When the (203) In₅SnSb₃Te surface (P1, triclinic) is calculated with DFT-r2SCAN, the surface energy σ is 0.43 J/m^2.

When BiSb₃F₂₀ (C2, monoclinic) is calculated with r2SCAN+D4, the magnetic moment is 0.00 Bohr magnetons per atom.

We ran DFT-r2SCAN on CsLi2BS3 (Pnma) and found that its density ρ is 2.60 g/cm3, its signed distance to the hull of all other phases (positive above) is -5 meV/atom and its cohesion energy is 3.95 eV atom⁻¹.

We ran DFT-r2SCAN on MgZn3O4 (R3m) and found that its cell volume per atom is 11.8 Å3/atom.

We ran the bands' velocities (r2SCAN, with PBEsol's spin-orbit correction) on Hf3ZrC4 (Pm-3m) and found that its plasma frequency (r2SCAN, with any SOC correction) is 3.18 eV.

We ran Meep, on r2SCAN with the gap of HSE06 on monoclinic strontium orthosilicate and found that its flat-lens zone efficiency at λ = 365 nm is 33.4 %.

We ran a photodiode's simulation (drift-diffusion, with HSE06's gap and carriers and r2SCAN's spectrum) on BiAsS₃ (P2₁/c, monoclinic) (remark: for evenly absorbed light, since the calculation absorbs none) and found that its photodiode f_3dB is 1.65 GHz and its photocurrent density at saturation is 847.1 A/cm².

When Ge₂Te₃ (C2/c, monoclinic) is calculated with DFT-HSE06, the calculated band gap is 1.52 eV.